{"formula": "Cs₂Sr₂STe₂", "sg": "C2/m", "xc": "r2SCAN meta-GGA", "average bond length from Cs to its 2 closest atoms [Å]": 3.607}